[BLYP+D3(BJ)] Ba4Zn2PNAs2 (Pm): hole mass (harmonic mean over directions) = 0.262 m_e
[HSE] Ge3 Ni5 Pd1 (Amm2) (remark: doubtful: it relaxed to a cell whose proportions differ from the given one's by over 8%): formation energy = -0.40 eV per atom
[HSE] CsRbPdSe2 (C2/m), C2/m order with 43% unlike pairs: energy relative to the C2/m order with 71% unlike pairs = -2.540 meV/atom
[SOGGA11] YIr2Ge2 (P4/nmm): volume = 18.2 Å³ per atom
[r²SCAN] Zr5NiZn4 (P4/mmm), +0.8% biaxial strain in the (001) plane (remark: doubtful: the average over energy may be far from the value at the Fermi level itself, and can even change the other way): density of states within about 0.2 eV of the Fermi level = 0.724 states/eV per atom
[HSE] Ba1 Cu4 Se3 (Cmcm): calculated band gap = 0.75 eV
[GAM] Br1 Cl1 Ga2 Te2 (P1̄), P1̄-type order, 50% pairs of dissimilar atoms (remark: doubtful: it includes the strain energy of another functional's geometry): energy relative to the Cm order = -0.023 meV/atom
[HSE] Hf1 N2 W1 (P6̄), +1.6% (101̄0) biaxial strain: calculated band gap = 0.00 eV
[GGA-PBEsol] Pd8 W1 (I4/mmm): bulk modulus = 223 GPa
[DFT-LDA] O2 S1 (P2₁): calculated smallest direct gap = 2.898 eV
[r2SCAN+D4] Cl5 N2 P1 (P1), at 1.5 GPa (remark: doubtful): electron effective mass = 4.03 electron masses
[PET-OMAD-S (machine-learned potential)] Al6 B1 P6 Sb1 (R3m): shear modulus (Hill average) = 37.37 GPa, Young's modulus (Hill average) = 97.15 GPa, elastic constant C11 = 126.7 GPa, elastic constant C12 = 58.58 GPa, elastic constant C13 = 47.50 GPa, elastic constant C33 = 170.8 GPa
[HSE06+D3(BJ)] Cu1 F1 O2 (C222₁), -1% (001) biaxial strain (remark: doubtful): calculated smallest direct gap = 0.938 eV
[GGA-PBEsol] Ti2RhNiAg2Al2 (P-4m2): density of states within about 0.4 eV of the Fermi level = 0.642 states/eV per atom
[r²SCAN] rocksalt BaO (Fm3̄m): Poisson's ratio (Hill average) = 0.289, longitudinal speed of sound in a polycrystal = 4.591 km/s, transverse speed of sound in a polycrystal = 2.501 km/s, elastic Debye temperature = 299.7 K; vs measured: Poisson's ratio 0.297 (rock salt, 298 K, adiabatic, Hill average of single-crystal constants, ultrasonic pulse), longitudinal speed of sound 4.523 km/s (rock salt, 298 K, adiabatic, Hill average of single-crystal constants, ultrasonic pulse), transverse speed of sound 2.436 km/s (rock salt, single crystal, 298 K, Hill average from single-crystal constants, ultrasonic pulse), Debye temperature 370 K (rock salt, calorimetric, from very high temperature heat capacity)
[WC] Ge1 In1 Na1 S4 (I4̄): volume = 26.3 Å³ per atom